Compound; Space group; Functional; Result
O1-NiO2; -; r²SCAN+U+rVV10 with the gap of HSE06, with independent particles; "thin-film extinction coefficient (k) at λ = 193 nm 1.35; refractive index n of the film at 193 nm 1.24"
Au4Cd10As; R-3m; r²SCAN, with independent particles; "thin-film extinction coefficient (k) at λ = 193 nm 1.35; refractive index n of the film at 193 nm 0.73"
Ti5Al2C2N; R-3m; r²SCAN, with independent particles; "thin-film extinction coefficient (k) at λ = 193 nm 2.45; refractive index n of the film at 193 nm 1.73; film thickness required to reach an optical density of 3 at 193 nm 44 nm"
LaPdSb; No. 194; r²SCAN+rVV10, with independent particles; "thin-film extinction coefficient (k) at λ = 193 nm 1.95; refractive index n of the film at 193 nm 1.60; film thickness required to reach an optical density of 3 at 193 nm 55 nm"
GaTiTaO6; No. 102; r²SCAN with the gap of HSE06, with independent particles; "thin-film extinction coefficient (k) at λ = 193 nm 0.92; refractive index n of the film at 193 nm 2.37"
MnFe4Ga; No. 2; r²SCAN, with independent particles; "thin-film extinction coefficient (k) at λ = 193 nm 1.59; refractive index n of the film at 193 nm 1.60"
TlScS2; P63/mmc; r²SCAN with the gap of HSE06, with independent particles; "thin-film extinction coefficient (k) at λ = 193 nm 2.43; refractive index n of the film at 193 nm 1.84"
Li2MgSiSe4; No. 121; r²SCAN+rVV10 with the gap of HSE06, with independent particles; "thin-film extinction coefficient (k) at λ = 193 nm 1.38; refractive index n of the film at 193 nm 2.46"
ordered BeGe0.5Si0.5P2; No. 82; r²SCAN with the gap of HSE06, with independent particles; "thin-film extinction coefficient (k) at λ = 193 nm 3.14; refractive index n of the film at 193 nm 2.17"
cubic Mg2Sn; -; r²SCAN with the gap of HSE06, with independent particles; "thin-film extinction coefficient (k) at λ = 193 nm 1.99; refractive index n of the film at 193 nm 0.40"
BaAg3Al2; No. 63; r²SCAN+rVV10, with independent particles; "thin-film extinction coefficient (k) at λ = 193 nm 1.50; refractive index n of the film at 193 nm 0.85; film thickness required to reach an optical density of 3 at 193 nm 76 nm"
inverse Heusler Fe2CoAl; -; r²SCAN, with independent particles; "thin-film extinction coefficient (k) at λ = 193 nm 1.64; refractive index n of the film at 193 nm 1.70; film thickness required to reach an optical density of 3 at 193 nm 66 nm"
La3ZnO; No. 63; r²SCAN+rVV10, with independent particles; "thin-film extinction coefficient (k) at λ = 193 nm 1.39; refractive index n of the film at 193 nm 1.22"
ordered Zr0.25Ti0.75N; No. 65; r²SCAN, with independent particles; "thin-film extinction coefficient (k) at λ = 193 nm 1.74; refractive index n of the film at 193 nm 2.39; film thickness required to reach an optical density of 3 at 193 nm 59 nm"
beta′-As2Te3; No. 11; r²SCAN+rVV10 with the gap of HSE06, with independent particles; "thin-film extinction coefficient (k) at λ = 193 nm 1.43; refractive index n of the film at 193 nm 0.87"
Fe5Al6; No. 139; r²SCAN, with independent particles; "thin-film extinction coefficient (k) at λ = 193 nm 2.49; refractive index n of the film at 193 nm 2.06"
K3Ca(BO3)2; No. 164; r²SCAN, with independent particles; "thin-film extinction coefficient (k) at λ = 193 nm 0.07; refractive index n of the film at 193 nm 1.76"
InAl2P3; Imm2; r²SCAN with the gap of HSE06, with independent particles; "thin-film extinction coefficient (k) at λ = 193 nm 2.93; refractive index n of the film at 193 nm 2.00"
Y6GaSi2; No. 71; r²SCAN, with independent particles; "thin-film extinction coefficient (k) at λ = 193 nm 2.01; refractive index n of the film at 193 nm 1.29"
CaCu7O12; Im-3; r²SCAN, with independent particles; "thin-film extinction coefficient (k) at λ = 193 nm 0.45; refractive index n of the film at 193 nm 0.87"
MgIrIn5; No. 123; r²SCAN, with independent particles; "thin-film extinction coefficient (k) at λ = 193 nm 1.85; refractive index n of the film at 193 nm 0.67"
Y6MnBi2; No. 189; r²SCAN, with independent particles; "thin-film extinction coefficient (k) at λ = 193 nm 1.98; refractive index n of the film at 193 nm 1.38"
Fe3Si; Pm-3n; r²SCAN, with independent particles; "thin-film extinction coefficient (k) at λ = 193 nm 1.78; refractive index n of the film at 193 nm 1.96; film thickness required to reach an optical density of 3 at 193 nm 60 nm"
Sc3MgN; Pm-3m; r²SCAN, with independent particles; "thin-film extinction coefficient (k) at λ = 193 nm 1.69; refractive index n of the film at 193 nm 1.13; film thickness required to reach an optical density of 3 at 193 nm 66 nm"